DFT results

| compound | case | method | remark | quadrupole coupling C_Q of ²H [MHz] | field-gradient asymmetry η |
|---|---|---|---|---|---|
| amorphous InGaZnO_x (In/Ga/Zn molar ratio 2/1/2) | H atom (of a hydroxyl; nearest O at 0.968 and 2.09 Å; its O has Zn at 2.03 Å (which has 5 O), Zn at 2.20 Å (4 O), In at 2.28 Å (5 O)) at interstitial H (charge +1; as a hydroxyl; nearest metals Zn at 2.5 Å, Zn at 2.6 Å, In at 2.8 Å, In at 2.8 Å and In at 3.2 Å) | r2SCAN meta-GGA | such values missed their lab check, which had only other elements; a learned potential made the glass; includes a lasting rearrangement of the glass | 0.292 | 0.01 |
| amorphous InGaZnO_x (In/Ga/Zn molar ratio 1/1/2) | H atom (neighbours Zn at 1.67 Å (which has 3 O), In at 2.04 Å (5 O), In at 2.40 Å (5 O); nearest O at 2.69 and 2.75 Å) at an O vacancy holding one H (charge +1; as H on metal; the missing O was bonded to 2 In and 2 Zn; nearest metals Zn at 1.7 Å, In at 2.2 Å, In at 2.5 Å, Zn at 2.7 Å and Ga at 3.2 Å) | LAK on r2SCAN geometries | such values missed their lab check, which had only other elements; a learned potential made the glass | 0.045 | 0.22 |